First-principles data

At the DFT-r2SCAN level, Sr₈Co₃Ru (Pm3̄m) (remark: doubtful) shows a C11 of 54.21 GPa, a C12 of 9.67 GPa and a C44 of -0.32 GPa.

According to PET-OMat-S+D3(BJ) (machine-learned potential), Sr₂HgO₃ (R3̄m) has a C11 of 80.20 GPa, a C12 of 56.51 GPa, a C13 of 51.35 GPa, a C33 of 180.6 GPa and a C44 of -247.3 GPa.

At the DFT-r2SCAN level, EuIn₂O₄I (P4/mmm) (remark: doubtful: the cell is unstable against strain in DFT) shows a C11 of 193.3 GPa, a C12 of 79.09 GPa, a C13 of 22.97 GPa, a C33 of 84.99 GPa and a C44 of -30.65 GPa.

At the DFT-PBEsol level, CuSc₃P₂Te₂ (P4̄m2) (remark: doubtful: the cell is unstable against strain in DFT) shows a C11 of 42.86 GPa, a C12 of 151.9 GPa, a C13 of 39.99 GPa, a C33 of 40.67 GPa and a C44 of -12.33 GPa.